Simulation summary

BaAl2TiO6 in P4/mmm, #123 was studied in DFT-PBEsol, where its theoretical lowest direct bandgap equals 0.883 eV.

Cu2CaSnSe4 in I-42m, #121 was studied in MACE-MPA-0 (machine-learned potential), where its minimum optical phonon frequency ω_min at the Γ point (imaginary modes negative) equals 40.66 cm⁻¹.

Within WC, tetragonal rutile SnO2 (strained +3.6% in shear between [100] and [001]) is found to have a theoretical bandgap energy of 0.86 eV. As measured, unstrained SnO2 (P42/mnm) has a band gap of 3.6 eV (bulk).

Within DFT-r2SCAN, Nb5CN4 in R-3m, #166 (at a pressure of 5 GPa) is found to have a cell volume per atom of 10.7 A^3/atom.

Within DFT (LDA), ReMoO6 in P4/mmm, #123 ((001) plane strained biaxially by +1%) is found to have a cell volume per atom of 13.3 A^3/atom.

Within BLYP, Cd2SeTe in R3m is found to have a compression modulus of 35 GPa.

Within SCAN, L10 MnPd is found to have a magnetization M of 0.00 Bohr magnetons per atom.

PbCdS2O6 in Pm, #6 was studied in MACE-MPA-0 (machine-learned potential), where its cell volume per atom equals 14.8 A^3/atom.